Compound, Symmetry, Case, Theory, Remark, Result
TiNbRuAl2, I4mm, -, r2SCAN, -, mean density of states in a window of roughly ±0.2 eV centred on EF 0.633 states/eV per atom
Al3PAs2, "P3m1, No. 156", -, PBE, -, lattice parameter a 4.002 Å; c lattice constant 9.805 Å; ρ 3.197 g/cm3; mean nearest-neighbour distance 2.433 Å; minimum atomic pair distance r_min 2.390 Å
K5Cl3Br2, "C2/m, No. 12", "neutral point defect Br_Cl (site 2 of 2), 30-atom cell, from the pure elements", PBE+D3(BJ), doubtful: it includes the strain energy of another functional's geometry, formation energy E_f 0.25 eV
PdPt3Ge4, Pm, -, SevenNet-l3i5 (machine-learned potential), -, mean atomic volume 16.9 Å³/atom
Cd2SeTe(11-20) surface, "P3m1, No. 156", 11.1 Å film, PBE, -, ionization energy 5.40 eV
SiGe, "Imm2, No. 44", "neutral point defect V_Si, under -1% of biaxial strain in the (001) plane ({100} on the underlying tetragonal axes), 32-atom cell", PBEsol, -, average nearest-neighbor outward relaxation at the defect site -0.261 Å; maximum atomic displacement in the host lattice 0.388 Å
PdNiGeSi(100) surface, "Pmn2_1, No. 31", 8.4 Å film, PBE, -, surface energy 1.27 J/m²
In2GaAlO6, "R3, No. 146", "point defect Zn_Al, 1 in 4", PET-OMat-S (machine-learned potential), -, energy of substitution 4.67 eV